LDA predicts that BaFeO3 [Pm-3m] (+2.25% shear strain between [001] and [110]) has a nearest-neighbor distance averaged over all atoms of 2.089 Å, a d_min(Fe–first shell) of 1.933 Å and a longest center-to-vertex distance in the Fe coordination polyhedron of 1.933 Å.
PBEsol predicts that LiMgPO4 [Pnma] (on the lattice of LiMnPO4) has a nearest-neighbor distance averaged over all atoms of 1.715 Å and an average Mg-site bond length (6 nearest neighbors) of 2.145 Å.
rev-vdW-DF2 gives Sn2Cd2SeTe3 [Pmm2] (+2.4% uniaxial strain along [001], other dimensions held) a nearest-neighbor distance averaged over all atoms of 3.005 Å, a d_min(Sn–first shell) of 2.887 Å and a longest center-to-vertex distance in the Sn coordination polyhedron of 3.324 Å.
r2SCAN gives ordered Cd₀.₅Zn₀.₅Sc₂O₄ [F4̄3m] (+3% [110]/[001] shear strain) a nearest-neighbor distance averaged over all atoms of 2.083 Å, a d_min(O–first shell) of 2.039 Å and a longest center-to-vertex distance in the O coordination polyhedron of 2.168 Å.
PBE gives zinc silicon nitride (ZnSiN₂) [R3̄m] (-3% (0001) biaxial strain, out-of-plane dimension fixed) a nearest-neighbor distance averaged over all atoms of 1.963 Å, a d_min(Si–first shell) of 1.888 Å and a longest center-to-vertex distance in the Si coordination polyhedron of 1.888 Å.
PBE gives a two-dimensional structure of lead(II) oxide (PbO) (lattice parameters set to SnO values) a nearest-neighbor distance averaged over all atoms of 2.299 Å, a separation of the outermost nuclei along the surface normal of 2.537 Å and an average Pb-site bond length (4 nearest neighbors) of 2.299 Å.
PBEsol predicts that PbSiGe₂ [P3m1] (+2.4% [112̄0]/[11̄00] shear strain) has a nearest-neighbor distance averaged over all atoms of 2.489 Å, a d_min(Ge–first shell) of 2.413 Å and a longest center-to-vertex distance in the Ge coordination polyhedron of 2.724 Å.
PBEsol gives La₂TiGaO₆ [P4/mmm] (lattice parameters set to La₂TiScO₆ values) a nearest-neighbor distance averaged over all atoms of 2.136 Å and an average Ga-site bond length (6 nearest neighbors) of 1.976 Å.
r2SCAN predicts that iron trigallide (FeGa₃) [P4₂/mnm] (+2% (001) biaxial strain, out-of-plane dimension fixed) has a nearest-neighbor distance averaged over all atoms of 2.388 Å, a d_min(Fe–first shell) of 2.378 Å and a longest center-to-vertex distance in the Fe coordination polyhedron of 2.815 Å.
PBEsol predicts that NbMoN₂ [P3m1] (lattice parameters set to HfMoN₂ values) has a nearest-neighbor distance averaged over all atoms of 2.212 Å and an average Nb-site bond length (6 nearest neighbors) of 2.239 Å.
PBEsol predicts that CaAgGaSb2 [P3m1] (+1% biaxial strain in the (10-10) plane, other dimensions held) has a nearest-neighbor distance averaged over all atoms of 2.808 Å, a d_min(Ga–first shell) of 2.691 Å and a longest center-to-vertex distance in the Ga coordination polyhedron of 2.823 Å.
PBEsol gives TiNbCo₆ [P6̄m2] (+1.5% [0001]/[11̄00] shear strain) a nearest-neighbor distance averaged over all atoms of 2.436 Å, a d_min(Ti–first shell) of 2.519 Å and a longest center-to-vertex distance in the Ti coordination polyhedron of 2.559 Å.